Task: estimate the DFT (PBEsol) result for CsBrF6 (R-3) (-2.25% strain along the [0001] axis, no transverse cell relaxation).
Answer: static dielectric constant 6.4

Q: What does DFT (LDA) give for rock-salt AgCl (Fm-3m)?
A: The static dielectric constant is 11.4.
In experiments on it, the static permittivity is 12.3 (at 2 MHz).

Task: estimate the DFT (PBE) result for LuBi2O4Cl (P4/mmm) (-1% biaxial strain in the (001) plane).
Answer: static dielectric constant 24.4

Q: What does DFT (PBEsol) give for AlLuO3 (P3m1)?
A: The static dielectric constant is 12.0.
In experiments on AlLuO3 (hexagonal), the static permittivity is 10 (film, accumulation capacitance).

Q: What does DFT (PBEsol) give for HAlO2 (Pa-3) (initial space group Pa-3) (remark: doubtful)?
A: The static dielectric constant is 30.3.

Q: What does DFT (PBEsol) give for tetragonal ZrO2?
A: The static dielectric constant is 50.0.
Experiment gives it a static permittivity of 26 (tetragonal, ceramic, 298 K, at 100 kHz).

Task: estimate the DFT (PBEsol) result for ScPb2TaO6 (Amm2).
Answer: static dielectric constant 52.4
When PbSc0.5Ta0.5O3 (alloy) is measured, the static permittivity is 2000 (ceramic, 313 K, at 1 kHz, under 4 V/um bias).

Task: estimate the DFT (PBE) result for Mg2SnSiO6 (R3) (+3.6% strain along the [0001] axis, no transverse cell relaxation).
Answer: static dielectric constant 12.2

Task: estimate the DFT (PBEsol) result for TlTcO4 (I4_1/a).
Answer: static dielectric constant 12.0

Task: estimate the DFT (PBEsol) result for MgZn2O3 (P3m1) (at 12 GPa).
Answer: static dielectric constant 7.4

Q: What does DFT (PBE) give for HfZrTi2O8 (I-4)?
A: The static dielectric constant is 30.3.

Task: estimate the DFT (PBE) result for Li3P (P6/mmm).
Answer: static dielectric constant 8.0